DFT results

Cu3O3F (P-1, no. 2) by r2SCAN shifted to the HSE06 gap => calculated onset above band gap 0.10 eV, onset of direct absorption at 10 per μm 1.50 eV, direct absorption at 589 nm 41 per μm, efficiency of an ideal solar cell 0.5 μm thick by direct absorption 29.4 %
magnesium zirconium oxide (MgZr3O) (Cmcm, no. 63) by r2SCAN => states at the Fermi level per eV per atom of its element (Zr 4d) 0.78, states at the Fermi level per eV per atom of its element (O 2p) 0.054
Li-La-Bi compound LiLaBi2 (P4/nmm, no. 129) by r2SCAN+rVV10 => volume 28.2 Å³/atom
rubidium zinc manganese chloride (RbZnMnCl5) (C2/c, no. 15) by r2SCAN+U+rVV10 => electron density of states mass 0.51 m_e, effective density of conduction states at 300 K 9.2e+18 per cm³, distance to the next conduction band of its spin 0.38 eV, hole mass 6.4 m_e, hole density of states mass 7.3 m_e, effective density of valence states at 300 K 4.9e+20 per cm³
C12H12N4O3 (P-1, no. 2) by r2SCAN+rVV10 shifted to the HSE06 gap => refractive index at 589 nm (at 31° from a) 1.54, refractive index at 589 nm (at 38° from b) 1.99, refractive index at 589 nm (at 50° from c) 2.39
ordered Sr0.25Ca0.75 (Pmm2, no. 25) by r2SCAN => nearest neighbours (Ca–Ca) 3.99 Å, nearest neighbours (Sr–Ca) 4.03 Å
calcium zinc vanadium oxide (CaZn3V4O12) (P-1, no. 2) by r2SCAN+U shifted to the HSE06 gap => refractive index at 589 nm (at 25° from c) 2.99, refractive index at 589 nm (at 34° from a) 3.02, refractive index at 589 nm (at 66° from c) 3.39
Sc-Mg-Pd compound ScMgPd (Cmcm, no. 63) by r2SCAN (remark: metallic, and in good metals electrons carry most of the heat) => bulk over shear modulus 2.72, longitudinal sound speed 5.04 km/s, transverse sound speed 2.50 km/s, mean sound speed 2.81 km/s, Debye temperature 314 K, minimum lattice thermal conductivity 0.79 W/(m K)
Ca2(BO3)Cl (P21/c) by r2SCAN => elastic constant (C44) 43.3 GPa, elastic constant (C55) 24.4 GPa, elastic constant (C66) 41.4 GPa, elastic constant (C15) -1.7 GPa, elastic constant (C25) 1.9 GPa, elastic constant (C35) -5.3 GPa
lithium thorium tin sulfide (Li2ThSnS4) (P2/m, no. 10) by r2SCAN shifted to the HSE06 gap => refractive index at long wavelengths 2.66, electronic permittivity 7.10, refractive index at 589 nm 2.93, birefringence at long wavelengths 0.274, birefringence at 589 nm 0.385, onset of direct absorption at 1 per μm 2.60 eV
Na(C2H5O2N)(NO3) (Cc) by r2SCAN => elastic constant (C46) 0.6 GPa
La3Rh4Zn7 (C2/m) by r2SCAN => resistivity times mean free path along worst axis 41.0 ×10⁻¹⁶ Ω m²